When hexagonal cobalt(II) selenide [P63/mmc] (at 3 GPa) is calculated with PBE, the electronic DOS in a window of about ±0.2 eV centered on the Fermi energy is 0.971 states/eV per atom and the mean Fermi velocity ⟨v_F⟩ is 3.427 10⁵ m/s.

When orthorhombic AlGaNSb [Pmm2] is calculated with PBE, the electronic DOS in a window of about ±0.2 eV centered on the Fermi energy is 0.312 states/eV per atom and the mean Fermi velocity ⟨v_F⟩ is 7.315 10⁵ m/s.

When rhombohedral FeO6RuTi2 [R3] is calculated with WC, the calculated band-gap energy is 0.00 eV.

We ran PBE+D3(BJ) on monoclinic PtSSe [C2/m] (+1.5% biaxial strain in the (010) plane) and found that its distance from sulfur to the furthest atom in its first coordination sphere is 2.409 Å and its (010) out-of-plane strain is -0.712 %.

We ran CHGNet 0.3.0 (machine-learned potential) on cubic Cl6CsGeNa [F-43m] (-0.8% biaxial strain in the (110) plane) and found that its strain energy is -0.727 meV atom⁻¹ and its average in-plane stress (tensile positive) is -0.137 GPa.

We ran PBE on orthorhombic HfSi4Ti [F222] (at 7.5 GPa) and found that its unit-cell parameter a is 4.861 Å, its unit-cell parameter b is 8.300 Å, its unit-cell parameter c is 8.674 Å, its density ρ is 6.428 g/cm³, its ⟨d_NN⟩ is 2.565 Å and its shortest bond length from Ti to its first coordination sphere is 2.595 Å.

When Ga2Al2SbAs3 [Cm] is calculated with HSE06@PBE, the calculated band-gap energy is 1.20 eV.

When Pb4SSe3 [Imm2] is calculated with LDA, the V/N is 32.8 A^3/atom.

When wurtzite GeSi (+1.2% biaxial strain in the (11-20) plane) is calculated with Tersoff (force field), the strain energy is 3.496 meV atom⁻¹ and the average in-plane stress (tensile positive) is 2.154 GPa.

When monoclinic BaCaSi4 [P2/m] is calculated with PBEsol, the average of the 18 shortest interatomic distances from the Ca site is 3.588 Å.

When tetragonal AsGa4P3 [P-4m2] (-2.4% biaxial strain in the (001) plane) is calculated with GFN1-xTB (tight binding), the strain energy is 8.826 meV atom⁻¹ and the average in-plane stress (tensile positive) is -2.658 GPa.

We ran PET-OMAD-S (machine-learned potential) on orthorhombic GeSb2SeTe3 [Imm2] (remark: without LO-TO splitting) and found that its highest phonon wavenumber at q = 0 (without LO–TO splitting) is 171 cm-1.

When monoclinic BaCa3O4 [C2/m] is calculated with revTPSS (remark: doubtful: it includes the strain energy of another functional's geometry), the ΔH_f is -2.79 eV per atom.

When monoclinic NbO5Ta [Pm] (-2.25% uniaxial strain along [100], other dimensions held) is calculated with GW (G0W0 from PBE), the calculated minimum direct band gap is 3.590 eV.

We ran PBE on rhombohedral CdO6Sn2Zn [R3] (-0.8% biaxial strain in the (0001) plane) and found that its unit-cell parameter a is 5.434 Å, its unit-cell parameter c is 14.81 Å, its density ρ is 6.723 g/cm³, its ⟨d_NN⟩ is 2.081 Å, its shortest bond length from Zn to its first coordination sphere is 2.070 Å and its distance from zinc to the furthest atom in its first coordination sphere is 2.070 Å.

We ran PBEsol+D3 on cubic InMg2Tl [F-43m] (remark: doubtful) and found that its mean Fermi velocity ⟨v_F⟩ is 9.618 10⁵ m/s.

We ran LDA on cubic SeTe3Zn4 [P-43m] and found that its m_e* is 0.09 m₀.

We ran PBEsol on orthorhombic S4SnTi [Imma] and found that its V/N is 21.1 A^3/atom.

We ran vdW-DF2 on cubic Ga2LiPt [Fm-3m] and found that its electronic DOS in a window of about ±0.2 eV centered on the Fermi energy is 0.317 states/eV per atom and its mean Fermi velocity ⟨v_F⟩ is 8.852 10⁵ m/s.

When cubic FeRu [Pm-3m] (+2% biaxial strain in the (001) plane) is calculated with RPBE, the calculated band-gap energy is 0.00 eV.

We ran PBEsol on a sheet of GeSSe (on the lattice of SnSSe) (remark: doubtful) and found that its electron affinity (EA) is 6.22 eV.

When a two-dimensional crystal of Ge2PtS3Se3 (+1% biaxial strain in its plane) is calculated with HSE06@PBE (remark: doubtful), the IP is 6.08 eV.

When V3Co [Pm-3n] (+1.6% biaxial strain in the (001) plane) is calculated with SevenNet-0 (machine-learned potential), the strain energy is 3.242 meV atom⁻¹ and the average in-plane stress (tensile positive) is 2.602 GPa.

When rhombohedral BiLi4Ni3O8 [R-3m] is calculated with r2SCAN, the net magnetic moment μ is 0.31 μ_B/atom.

When tetragonal Cd2SSe [P-4m2] (+3.6% shear strain between [100] and [001]) is calculated with PBEsol, the ⟨d_NN⟩ is 2.551 Å, the shortest bond length from S to its first coordination sphere is 2.531 Å and the distance from sulfur to the furthest atom in its first coordination sphere is 2.535 Å.

When trigonal Cd2S3SeZn2 [P3m1] is calculated with PBEsol0, the calculated band-gap energy is 2.39 eV.

When monoclinic C4Ta3W [C2/m] (+1.5% biaxial strain in the (001) plane) is calculated with PBE, the V/N is 11.3 A^3/atom.

We ran SevenNet-0 (machine-learned potential) on cubic Al3Ni [Pm-3m] and found that its ΔH_f is -0.21 eV per atom. In the lab, Al3Ni (Pnma) shows a formation enthalpy of -150.62 kJ/mol (298 K).

When NbWO5 [Amm2] (-2.4% biaxial strain in the (001) plane) is calculated with PBE, the electronic DOS in a window of about ±0.2 eV centered on the Fermi energy is 0.405 states/eV per atom, the strain energy is 23.95 meV atom⁻¹ and the average in-plane stress (tensile positive) is -12.33 GPa.

We ran LDA on cubic Bi2Zn3 [Pn-3m] and found that its softest optical mode frequency at q = 0 (negative if unstable) is -73.21 cm-1.

We ran PBE on Na5LiS6 [Amm2] (-1.5% biaxial strain in the (001) plane) and found that its unit-cell parameter a is 5.237 Å, its unit-cell parameter b is 12.93 Å, its unit-cell parameter c is 7.647 Å, its density ρ is 2.015 g/cm³, its ⟨d_NN⟩ is 2.498 Å and its shortest bond length from Li to its first coordination sphere is 2.780 Å.

When Cs2MnPtI6 [P-3m1] is calculated with PET-OMat-S (machine-learned potential), the ΔH_f is -0.86 eV per atom.